Calculated properties

| compound | space group | case | method | remark | result |
|---|---|---|---|---|---|
| La7Rh4Ir | Cm | - | DFT-r2SCAN | - | electric field gradient (EFG) Vzz at iridium nuclei 3.80 ×10²¹ V/m²; EFG asymmetry parameter η at the Ir site 0.56; Ir quadrupolar coupling constant CQ (absolute value) 74.9 MHz; frequency of the uppermost Ir NQR line 39.4 MHz |
| Sr2Cu2ZnO2S2 | I4/mmm | - | r2SCAN with spin–orbit coupling | - | ni at 600 K 1.4e+14 cm^-3 |
| Ge3As2Te6 | R3m | - | r2SCAN with spin–orbit coupling | The undoped crystal's own electrons and holes change the coefficient by 10 μV/K or more up to 10²⁰ per cm³ at 300 K, up to 10²⁰ at 600 K and up to 10²⁰ at 900 K, and the second set's often at heavier doping and lower temperature too. Those values hang on the overlap, and on giving electrons and holes the same relaxation time. r2SCAN can close a real gap. HSE06 gives these bands no gap | Sc (undoped, 300 K) 49 uV/K; Sc (undoped, 600 K) 48 uV/K; Sc (undoped, 900 K) 41 uV/K |
| LaAuZn3 | I4mm | - | DFT-r2SCAN | - | Au quadrupolar coupling constant CQ (absolute value) 89.9 MHz; frequency of the uppermost Au NQR line 45.0 MHz |
| La2Ga | Immm | - | DFT-r2SCAN | - | net magnetization 0.0 μB/atom |
| Ni3Mn2V(PO4)6 | P1 | - | r2SCAN+U | - | theoretical minimum direct band gap 0.26 eV |
| Ca2YAgAu2In3 | Amm2 | - | DFT-r2SCAN | - | electric field gradient (EFG) Vzz at gold nuclei 32.8 ×10²¹ V/m²; EFG asymmetry parameter η at the Au site 0.15; Au quadrupolar coupling constant CQ (absolute value) 434 MHz; frequency of the uppermost Au NQR line 218 MHz |
| CaAu2Ga2 | I4/mmm | - | DFT-r2SCAN | - | electric field gradient (EFG) Vzz at gold nuclei -11.3 ×10²¹ V/m²; EFG asymmetry parameter η at the Au site 0.00 |
| karrooite (MgTi2O5) | Cmcm | Nb on Ti's site, in the growth that favours it most | r2SCAN with HSE06 band edges | further charges may be stable | defect formation energy of the +1 charge state for EF at the valence band edge -3.64 eV; defect formation energy of the 0 charge state for EF at the valence band edge 0.46 eV |
| AgSnF5 | C2/c | - | GW (G0W0@r2SCAN) | - | theoretical bandgap 5.3 eV |
| SrPdGa | P-6m2 | - | DFT-r2SCAN | - | luminous transmittance T_lum for a 10 nm thin film 46 % |
| Ta3W | Immm | neutral point defect v_Ta, Wyckoff position 4j (0.5, 0, 0.26), Ta-rich limit | DFT-r2SCAN | ends as W on Ta's site, 3.3 Å from a vacancy of W | variation of the total magnetic moment 0.0 μ_B |
| MgIrNbO6 | P42nm | - | DFT-r2SCAN | - | theoretical energy gap including spin-orbit interaction 0.39 eV |
| Mn2GaCr3O8 | R-3m | - | r2SCAN with spin–orbit coupling | - | MAE density -0.16 MJ/m³; magnetic anisotropy ΔE -0.030 meV per magnetic atom |
| CaYAuTe3 | Pnma | 197Au Mössbauer spectroscopy | r2SCAN+rVV10 | - | quadrupole splitting (QS) at the Au site 0.74 mm/s; electric field gradient (EFG) Vzz at gold nuclei 6.68 ×10²¹ V/m²; EFG asymmetry parameter η at the Au site 0.54 |
| ordered Ba0.5Sr1.5Zn | P4mm | - | DFT-r2SCAN | - | intraband plasma frequency 2.93 eV; root-mean-square Fermi velocity 4.82 ×10⁵ m/s; ρ·λ 29.2 ×10⁻¹⁶ Ω m²; smallest intraband plasma frequency 1.93 eV; ωp,max 3.32 eV; ρ0λ along the best axis 22.9 ×10⁻¹⁶ Ω m² |
| AgCuS | Cmcm | free carriers (electrons) | HSE06 with spin–orbit coupling | - | maximum power factor per unit relaxation time (PF/τ) at room temperature 24 ×10¹⁰ W/(m K² s) |
| Y3Fe7Cu2 | R-3m | - | r2SCAN with spin–orbit coupling | - | MAE density 0.0041 MJ/m³; magnetic anisotropy ΔE 0.0007 meV per magnetic atom |
| clinopyroxene MgGeO3 | C2/c | Al on Ge's site, in the growth that favours it most | r2SCAN with HSE06 band edges | - | defect formation energy with EF halfway between the VBM and CBM 0.95 eV |
| Li2MnI4 | I-42m | - | r2SCAN with spin–orbit coupling | - | local orbital moment on Mn for spin quantisation along the c axis 0.034 μ_B; local orbital moment on I for spin quantisation along the c axis 0.004 μ_B; orbital contribution to the Mn magnetic moment with spins oriented along the a axis 0.027 μ_B; orbital contribution to the I magnetic moment with spins oriented along the a axis 0.004 μ_B |
| C13H10N4 | Cc | - | r2SCAN+rVV10 shifted to the HSE06 gap | - | index of refraction n for 589 nm light 3.33 |
| RbU(SO4)2 | P63/mmc | - | r2SCAN+U | - | theoretical minimum direct band gap 2.45 eV; theoretical energy gap including spin-orbit interaction 2.33 eV |
| 21R-SiC | R3m | holes in the valence band | HSE06 with spin–orbit coupling | - | Seebeck coefficient (1e+18 cm⁻³ doping, 900 K) 743 uV/K; Seebeck coefficient (1e+19 cm⁻³ doping, 900 K) 545 uV/K; Seebeck coefficient (1e+20 cm⁻³ doping, 900 K) 348 uV/K |
| Ga2Te5 | I4/m | point defect I_Te, Wyckoff site 8h, x = 0.19, y = 0.33, z = 0 | r2SCAN+rVV10 with HSE06 band edges | further charges may be stable | (+1/0) CTL above the VBM 1.51 eV |